Computed values

| formula | system | theory | remark | ⁷⁵As A-tensor principal value closest to zero [MHz] | intermediate-magnitude principal value of the ⁷⁵As hyperfine tensor [MHz] | principal HFCC A(⁷⁵As), greatest in magnitude [MHz] |
|---|---|---|---|---|---|---|
| gallium arsenide | As-site S neighboring As-site O, charge +1, spin 1/2, about Cs symmetry, nucleus: As with 4 Ga at 2.45 to 2.46 Å, 6.23 Å from the atom with the most spin, mean of 2 alike | hybrid DFT (HSE06) | this charge is never the stable one; the isotropic part lacks core polarization; in a test radical the isotropic part was over 25% off the all-electron value | 31.7 | 32.7 | 50.3 |